First-principles data

- Bi2CuO4 (space group I4/mmm): r²SCAN lattice parameter along the a axis 3.921 Å, length of lattice vector c 12.48 Å
- In2La6NO (space group Fm-3m, #225): r²SCAN+SOC average DOS within approximately ±0.4 eV of the Fermi level 0.522 states/eV per atom
- Al5Co4Ti (space group P4/mmm, #123), Pd_Co defect (site 2 of 2), 1 in 16: HSE06 average DOS within approximately ±0.4 eV of the Fermi level 0.261 states/eV per atom
- SnPb2SeTe2 (space group P3m1, #156), (11-20) facet, 11.1 Å film: PET-MAD-S 1.6 (machine-learned potential) surface energy 0.38 J/m2
- Ti2S3 (space group R-3, #148), Sb_S defect, 1 in 18: r²SCAN lattice parameter along the a axis 5.969 Å, length of lattice vector c 17.49 Å, ⟨d_NN⟩ (dopant site, 4-fold coordination) 2.722 Å, relative change in volume per atom 2.062 %
- Ni7Fe2 (space group P-62m, #189), v_Fe^× defect, 27-atom cell: PBEsol+DMFT largest screened d-shell local moment in the paramagnetic phase 2.644 Bohr magnetons, max. instantaneous d moment 2.835 Bohr magnetons
- In2Na2SiS6 (space group Cc, #9), Al_Si defect, 1 in 4: HSE06 lattice parameter along the a axis 12.15 Å, length of lattice vector b 7.983 Å, length of lattice vector c 12.37 Å, ⟨d_NN⟩ (dopant site, 4-fold coordination) 2.234 Å, relative change in volume per atom 0.241 %
- Hf2Sn (space group I4/mcm), As substituting for Sn, 1 in 8: PET-OMat-S (machine-learned potential) ΔE_sub -1.32 eV